DFT results

SbB2O3F3 (Cm); r2SCAN+rVV10; ΔH$_f$ -2.50 eV atom⁻¹
Ni2CrRuO6 (R-3); r2SCAN+U; modulus of rigidity 110 GPa; Young's modulus of elasticity 279 GPa
ordered Cs$_{0.5}$Rb$_{0.5}$Au (R$\bar{3}$m), compare: mixture; PBEsol; V$_0$ (PBEsol) 42.66 Å3/atom; PBEsol formation energy -0.070 eV atom⁻¹
ruthenium carbide Ru$_4$C (P$\bar{3}$m1); r2SCAN; formation energy ΔE$_{cp}$ relative to the most competing phases 78 meV/atom